W (110), bare, reaction [C4H10O3P]H* + Hf(NEtMe)4 → [C4H10O3P]Hf(NEtMe)3* + HNEtMe (Hf(NEtMe)4 = tetrakis(ethylmethylamido)hafnium) at a full inhibitor layer of butylphosphonic acid (bound by BuPO3H2 → PC4H10O3* + ½ H2; 5.4 per nm²), less one molecule per cell,, cell footprint 1.48 nm², gas pressure set to 10 Pa
functional: transition-state theory on r2SCAN+rVV10
remark: not checked against measurements; a chelated product may be lower; a higher saddle may lie on the way; a product has no bond to the surface, and might desorb; an unconfirmed saddle; the reference layer relaxed to a lower form; with estimated vibrations
log10(k_rev/s⁻¹) at 250 °C: 11.9